DFT results

Crystal  Case  Method  Remark  Result
amorphous In-Ga-Zn oxide (In:Ga:Zn = 1:3:2)  O atom (bonded to 1 In and 2 Ga; 3.95 Å from the defect) at interstitial H (charge -1; as H on metal; nearest metals Zn at 1.7 Å, Zn at 1.7 Å, Zn at 2.4 Å, Zn at 3.1 Å and In at 3.1 Å)  LAK on r²SCAN geometries  such values missed their lab check; a learned potential made the glass; usually not the lowest form at this charge  electric quadrupole coupling constant C_Q of the O-17 nucleus 4.88 MHz
a-InGaZnO4 (cooling rate 3 K/ps)  O atom (bonded to 1 In and 2 Ga; 2.89 Å from the defect) at an O vacancy holding one H (charge -1; as H on metal; the missing O was bonded to 1 In, 1 Ga and 2 Zn; nearest metals Ga at 1.2 Å, Ga at 1.7 Å, Ga at 2.8 Å, Zn at 3.0 Å and In at 3.3 Å)  HSE06 on r²SCAN geometries  such values missed their lab check; a learned potential made the glass; it may ionize in a larger cell; metals trap two of the electrons, and in HSE06 such forms are almost never as stable as charge +1  electric quadrupole coupling constant C_Q of the O-17 nucleus 5.85 MHz
amorphous In-Ga-Zn oxide (In:Ga:Zn = 4:2:3)  O atom (neighbours In at 2.07 Å (which has 5 O), In at 2.09 Å (4 O), In at 2.20 Å (6 O); 2.55 Å from the defect) at an O vacancy holding one H (charge +1; as H on metal; the missing O was bonded to 3 In; nearest metals In at 2.1 Å, In at 2.2 Å, In at 2.4 Å, In at 3.1 Å and In at 3.2 Å)  HSE06 on r²SCAN geometries  such values missed their lab check; a learned potential made the glass  electric quadrupole coupling constant C_Q of the O-17 nucleus 6.68 MHz; electric field gradient asymmetry parameter 0.66
a-InGaZnO (In:Ga:Zn = 3:1:1)  O atom (bonded to 2 In and 2 Zn; 3.57 Å from the defect) at an O vacancy holding one H (charge +1; as H on metal; the missing O was bonded to 1 In and 3 Zn; nearest metals In at 2.0 Å, Zn at 2.1 Å, Zn at 2.2 Å, Zn at 2.7 Å and Zn at 3.2 Å)  r2SCAN meta-GGA  such values missed their lab check; a learned potential made the glass; the sign means little, as η is near 1  electric quadrupole coupling constant C_Q of the O-17 nucleus -1.50 MHz; electric field gradient asymmetry parameter 0.92
amorphous In-Zn-O with In:Zn = 1:5  O atom (bonded to 4 Zn; 3.97 Å from the defect) at an O vacancy (charge 0; the missing O was bonded to 4 Zn; nearest metals Zn at 1.7 Å, Zn at 1.9 Å, Zn at 2.1 Å, Zn at 2.8 Å and Zn at 2.9 Å)  r2SCAN meta-GGA  such values missed their lab check; a learned potential made the glass; it may ionize in a larger cell  electric quadrupole coupling constant C_Q of the O-17 nucleus 1.95 MHz; electric field gradient asymmetry parameter 0.84
amorphous In-Ga-Zn oxide (In:Ga:Zn = 1:1:4)  O atom (bonded to 1 In and 3 Zn; 3.21 Å from the defect) at interstitial H (charge -1; as H on metal; nearest metals Zn at 1.7 Å, Zn at 1.8 Å, Zn at 2.4 Å, Zn at 2.6 Å and Zn at 2.6 Å)  r2SCAN meta-GGA  such values missed their lab check; a learned potential made the glass; usually not the lowest form at this charge  electric quadrupole coupling constant C_Q of the O-17 nucleus 2.58 MHz; electric field gradient asymmetry parameter 0.83
amorphous Ga-Zn-O with Ga:Zn = 1:1  O atom (bonded to 4 Zn; 2.92 Å from the defect) at an O vacancy holding one H (charge +1; as H on metal; the missing O was bonded to 2 Ga and 2 Zn; nearest metals Zn at 1.6 Å, Zn at 1.9 Å, Ga at 3.1 Å, Zn at 3.1 Å and Ga at 3.2 Å)  LAK on r²SCAN geometries  such values missed their lab check; a learned potential made the glass; includes a lasting rearrangement of the glass  electric quadrupole coupling constant C_Q of the O-17 nucleus 1.76 MHz
amorphous In-Ga-Zn oxide (In:Ga:Zn = 3:2:1)  O atom (bonded to 1 In, 2 Ga and 1 Zn at 1.90 to 2.29 Å), defect-free, quenched sample 1  r2SCAN meta-GGA  such values missed their lab check; a learned potential made the glass  electric quadrupole coupling constant C_Q of the O-17 nucleus 2.99 MHz; electric field gradient asymmetry parameter 0.27
amorphous In-Ga-O with In:Ga = 3:1  O atom (bonded to 3 In and 1 Ga; 2.79 Å from the defect) at interstitial H (charge -1; as H on metal; nearest metals In at 1.8 Å, In at 1.9 Å, Ga at 2.8 Å, Ga at 3.0 Å and Ga at 3.7 Å)  r2SCAN meta-GGA  such values missed their lab check; a learned potential made the glass; usually not the lowest form at this charge  electric quadrupole coupling constant C_Q of the O-17 nucleus 2.15 MHz; electric field gradient asymmetry parameter 0.59
a-InGaZnO (In:Ga:Zn = 1:1:2)  O atom (bonded to 1 In, 1 Ga and 1 Zn; 3.06 Å from the defect) at an O vacancy (charge +2; the missing O was bonded to 2 Ga and 1 Zn; nearest metals Ga at 2.1 Å, Zn at 2.4 Å, Zn at 3.1 Å, Ga at 3.2 Å and Zn at 3.5 Å)  r2SCAN meta-GGA  such values missed their lab check; a learned potential made the glass  electric quadrupole coupling constant C_Q of the O-17 nucleus 4.90 MHz; electric field gradient asymmetry parameter 0.44
amorphous In-Ga-O with In:Ga = 1:2  O atom (bonded to 3 In and 1 Ga; 3.40 Å from the defect) at interstitial H (charge +1; as a hydroxyl; nearest metals Ga at 2.3 Å, In at 2.5 Å, Ga at 2.7 Å, Ga at 2.8 Å and In at 3.1 Å)  LAK on r²SCAN geometries  such values missed their lab check; a learned potential made the glass  electric quadrupole coupling constant C_Q of the O-17 nucleus 1.30 MHz
amorphous In-Zn oxide (In:Zn = 2:1)  O atom (bonded to 3 In; 3.18 Å from the defect) at interstitial H (charge +1; as a hydroxyl; nearest metals Zn at 2.3 Å, In at 2.6 Å, In at 2.6 Å, Zn at 2.6 Å and In at 2.9 Å)  r2SCAN meta-GGA  such values missed their lab check; a learned potential made the glass  electric quadrupole coupling constant C_Q of the O-17 nucleus 4.71 MHz; electric field gradient asymmetry parameter 0.32
a-InGaZnO (In:Ga:Zn = 2:1:3)  O atom (of a hydroxyl; neighbours Zn at 2.16 Å (which has 6 O), In at 2.19 Å (5 O), Zn at 2.28 Å (5 O); H at 0.974 Å; 0.97 Å from the defect) at interstitial H (charge -1; as a hydroxyl; nearest metals Zn at 2.5 Å, Zn at 2.5 Å, Zn at 2.6 Å, In at 2.7 Å and In at 2.7 Å)  r2SCAN meta-GGA  such values missed their lab check; a learned potential made the glass; metals trap two of the electrons, and in HSE06 such forms are almost never as stable as charge +1; includes a lasting rearrangement of the glass  electric quadrupole coupling constant C_Q of the O-17 nucleus -5.82 MHz; electric field gradient asymmetry parameter 0.56
a-InGaZnO (In:Ga:Zn = 4:1:1)  O atom (bonded to 3 In and 1 Zn; 3.55 Å from the defect) at interstitial H (charge -1; as a hydroxyl; nearest metals In at 2.6 Å, In at 2.6 Å, Zn at 2.7 Å, In at 2.8 Å and In at 2.8 Å)  HSE06 on r²SCAN geometries  such values missed their lab check; a learned potential made the glass; metals trap two of the electrons, and in HSE06 such forms are almost never as stable as charge +1  electric quadrupole coupling constant C_Q of the O-17 nucleus -3.13 MHz
amorphous In-Ga-O with In:Ga = 1:1  O atom (bonded to 1 In and 2 Ga; to 1 In and 3 Ga without the defect; 2.95 Å from the defect) at an O vacancy (charge +2; the missing O was bonded to 1 In and 2 Ga; nearest metals In at 2.1 Å, Ga at 2.2 Å, Ga at 2.3 Å, Ga at 2.7 Å and Ga at 3.2 Å)  HSE06 on r²SCAN geometries  such values missed their lab check; a learned potential made the glass; includes a lasting rearrangement of the glass  electric quadrupole coupling constant C_Q of the O-17 nucleus -3.41 MHz
amorphous In-Zn-O with In:Zn = 1:3  O atom (bonded to 1 In and 3 Zn at 2.00 to 2.12 Å), no defects, quench #4  r2SCAN meta-GGA  such values missed their lab check; a learned potential made the glass; the sign means little, as η is near 1  electric quadrupole coupling constant C_Q of the O-17 nucleus 1.36 MHz; electric field gradient asymmetry parameter 0.91
amorphous In-Zn-O with In:Zn = 1:1  O atom (bonded to 3 In; to 4 In without the defect; 2.84 Å from the defect) at interstitial H (charge -1; as H on metal; nearest metals In at 1.7 Å, In at 1.9 Å, In at 2.7 Å, In at 2.8 Å and In at 3.4 Å)  HSE06 on r²SCAN geometries  such values missed their lab check; a learned potential made the glass; usually not the lowest form at this charge  electric quadrupole coupling constant C_Q of the O-17 nucleus 4.16 MHz
a-InGaZnO (In:Ga:Zn = 1:3:6)  O atom (bonded to 1 In, 1 Ga and 2 Zn; 3.95 Å from the defect) at interstitial H (charge -1; as a hydroxyl; nearest metals Ga at 2.3 Å, Zn at 2.4 Å, Zn at 2.5 Å, Zn at 2.6 Å and Zn at 2.6 Å)  HSE06 on r²SCAN geometries  such values missed their lab check; a learned potential made the glass; metals trap two of the electrons, and in HSE06 such forms are almost never as stable as charge +1; includes a lasting rearrangement of the glass  electric quadrupole coupling constant C_Q of the O-17 nucleus -2.70 MHz
a-InGaZnO (In:Ga:Zn = 2:2:1)  O atom (bonded to 2 In and 1 Ga; 3.63 Å from the defect) at interstitial H (charge -1; as a hydroxyl; nearest metals In at 2.6 Å, Ga at 2.7 Å, In at 2.8 Å, In at 2.9 Å and In at 2.9 Å)  HSE06 on r²SCAN geometries  such values missed their lab check; a learned potential made the glass; the structure isn't a minimum in HSE06; metals trap two of the electrons, and in HSE06 such forms are almost never as stable as charge +1; includes a lasting rearrangement of the glass  electric quadrupole coupling constant C_Q of the O-17 nucleus 5.70 MHz
amorphous In-Zn-O with In:Zn = 5:1  O atom (bonded to 3 In and 1 Zn; 3.11 Å from the defect) at an O vacancy (charge +2; the missing O was bonded to 4 In; nearest metals In at 2.1 Å, In at 2.2 Å, In at 2.4 Å, In at 2.8 Å and In at 3.6 Å)  r2SCAN meta-GGA  such values missed their lab check; a learned potential made the glass  electric quadrupole coupling constant C_Q of the O-17 nucleus 4.59 MHz; electric field gradient asymmetry parameter 0.78
amorphous Ga-Zn oxide (Ga:Zn = 1:2)  O atom (bonded to 1 Ga and 2 Zn; to 1 Ga and 3 Zn without the defect; 3.17 Å from the defect) at an O vacancy holding two H (charge 0; as two H on metals; the missing O was bonded to 1 Ga and 3 Zn; nearest metals Zn at 1.6 Å, Ga at 1.9 Å, Zn at 1.9 Å, Zn at 3.0 Å and Zn at 3.2 Å)  HSE06 on r²SCAN geometries  such values missed their lab check; a learned potential made the glass  electric quadrupole coupling constant C_Q of the O-17 nucleus 3.23 MHz
a-InGaZnO (In:Ga:Zn = 1:4:1)  O atom (bonded to 1 In and 2 Ga; to 1 In and 3 Ga without the defect; 2.73 Å from the defect) at an O vacancy holding one H (charge +1; as H on metal; the missing O was bonded to 3 Ga; nearest metals Ga at 1.8 Å, Ga at 2.3 Å, Ga at 2.8 Å, Ga at 3.0 Å and Ga at 3.1 Å)  LAK on r²SCAN geometries  such values missed their lab check; a learned potential made the glass  electric quadrupole coupling constant C_Q of the O-17 nucleus 2.49 MHz
a-InGaZnO (In:Ga:Zn = 2:1:2)  O atom (bonded to 1 Ga and 3 Zn at 1.84 to 2.12 Å), no defects, quench #3  LAK on r²SCAN geometries  such values missed their lab check; a learned potential made the glass  electric quadrupole coupling constant C_Q of the O-17 nucleus -2.63 MHz
amorphous Ga-Zn-O with Ga:Zn = 1:5  O atom (bonded to 4 Zn; 3.89 Å from the defect) at an O vacancy holding one H (charge -1; as H on metal; the missing O was bonded to 4 Zn; nearest metals Zn at 1.8 Å, Zn at 1.8 Å, Zn at 2.2 Å, Zn at 2.7 Å and Zn at 3.3 Å)  LAK on r²SCAN geometries  such values missed their lab check; a learned potential made the glass; metals trap two of the electrons, and in HSE06 such forms are almost never as stable as charge +1  electric quadrupole coupling constant C_Q of the O-17 nucleus -2.82 MHz
a-InGaZnO (In:Ga:Zn = 5:1:3)  O atom (bonded to 1 In, 1 Ga and 1 Zn; 3.25 Å from the defect) at interstitial H (charge +1; as a hydroxyl; nearest metals Ga at 2.4 Å, Zn at 2.5 Å, Zn at 2.6 Å, Zn at 3.1 Å and Ga at 3.2 Å)  LAK on r²SCAN geometries  such values missed their lab check; a learned potential made the glass; includes a lasting rearrangement of the glass  electric quadrupole coupling constant C_Q of the O-17 nucleus 4.45 MHz
a-InGaZnO (In:Ga:Zn = 2:1:1)  O atom (bonded to 1 In and 2 Ga; 3.75 Å from the defect) at an O vacancy holding two H (charge +2; as one H on metal and a hydroxyl; the missing O was bonded to 3 In; nearest metals In at 1.9 Å, In at 2.1 Å, In at 2.3 Å, In at 3.1 Å and Ga at 3.3 Å)  HSE06 on r²SCAN geometries  such values missed their lab check; a learned potential made the glass  electric quadrupole coupling constant C_Q of the O-17 nucleus 5.87 MHz
a-InGaZnO (In:Ga:Zn = 10:1:1)  O atom (bonded to 3 In; 2.51 Å from the defect) (the lower in coupling of 2 such) at an O vacancy holding two H (charge 0; as two H on metals; the missing O was bonded to 3 In; nearest metals In at 1.7 Å, In at 2.3 Å, In at 2.3 Å, In at 3.1 Å and In at 3.6 Å)  r2SCAN meta-GGA  such values missed their lab check; a learned potential made the glass  electric quadrupole coupling constant C_Q of the O-17 nucleus 4.10 MHz; electric field gradient asymmetry parameter 0.71
glassy Ga2O3  O atom (bonded to 3 Ga at 1.82 to 2.00 Å), no defects, quench #2  r²SCAN with semicore states  such values missed their lab check; a learned potential made the glass  electric quadrupole coupling constant C_Q of the O-17 nucleus 5.94 MHz
amorphous In-Ga-Zn oxide (In:Ga:Zn = 5:1:6)  O atom (bonded to 2 In, 1 Ga and 1 Zn at 1.95 to 2.21 Å), defect-free, quenched sample 4  LAK on r²SCAN geometries  such values missed their lab check; a learned potential made the glass  electric quadrupole coupling constant C_Q of the O-17 nucleus 0.71 MHz